r²SCAN gives a pair made of an O-site vacancy and a substitutional Mg impurity at the Al site in θ-aluminum oxide (ground-state structure at each charge state q) (remark: its two charges lie on unlike sites or axes; not checked against measurements) a transition level above valence band (+1/-1) of 2.89 eV, a pressure coefficient of the transition level's height above the valence band (+1/-1) of -8 meV/GPa and a pressure coefficient of the transition level's depth below the conduction band (+1/-1) of 53 meV/GPa.
HSE06 predicts that a substitutional C impurity at the O site in A-type lanthana (net magnetization 0 μB (q = +6), 1 μB (q = +5), metastable geometry for q = +5) (remark: it has rearranged away from the named sites; one charge is never the lowest (negative U); an unsure charge correction) has a transition level above valence band (+6/+5) of 3.45 eV and a transition level below conduction band (+6/+5) of 1.79 eV.
r²SCAN predicts that a substitutional Li impurity at the Al site in wurtzite aluminum nitride (space group P6_3mc, hexagonal) (N↑ − N↓ equivalent to 1 μB at q = -1 and 0 μB at q = -2) (remark: this method missed its lab check) has a transition level above valence band (-1/-2) of 1.34 eV and a transition level below conduction band (-1/-2) of 3.56 eV.
G0W0@r²SCAN + r²SCAN relaxation energies predicts that interstitial W in monoclinic ZrO2 (space group P21/c) (remark: a lower state may be missing; spin-orbit coupling matters here, and is left out; less sure for a partly filled d or f shell; a charge may not be stable; the host's gap may be too narrow; not converged with the cell's size; not checked against measurements) has a transition level above valence band (-1/-2) of 4.88 eV.
DD-r²SCAN gives a pair made of a substitutional Li impurity at the Zn site and a substitutional Al impurity at the Ga site in IGZO (space group P2/m, monoclinic) (ordered cations, spin moment of 2 μB in the +1 charge state and 1 μB in the 0 charge state) (remark: the pair isn't bound at some charges) a transition level above valence band (+1/0) of 0.89 eV and a transition level below conduction band (+1/0) of 3.20 eV.
r²SCAN predicts that a pair made of Li at an interstitial site and Pt at a substitutional site in diamond cubic silicon (ground-state structure at each charge state q) (remark: the spin is unsure) has a transition level above valence band (+1/0) of 0.34 eV, a pressure coefficient of the transition level's height above the valence band (+1/0) of 2 meV/GPa and a pressure coefficient of the transition level's depth below the conduction band (+1/0) of -20 meV/GPa.
G0W0@r²SCAN + r²SCAN relaxation energies gives Re on Ga's site in luzonite Ga3AlAs4 (space group P-43m) (an ordered alloy) (remark: spin-orbit coupling matters here, and is left out; less sure for a partly filled d or f shell; not converged with the cell's size; not checked against measurements) a transition level above valence band (+1/0) of 0.54 eV.
r²SCAN gives a pair made of H at an interstitial site and a substitutional W impurity at the Hf site in m-hafnia (net magnetization 2 μB (q = +1), 1 μB (q = 0), metastable geometry for q = +1) (remark: the spin is unsure; this method missed its lab check) a transition level above valence band (+1/0) of 2.51 eV and a transition level below conduction band (+1/0) of 2.07 eV.